According to r2SCAN+rVV10, a rearranged form of bare β-Si3N4(0001), after replacing 2 N by 3 O at 1.3 places per nm² (1.50 nm² cell) (remark: a rebuilt layer, which a real surface needn't reach) has a number of broken back bonds in the cell of 8.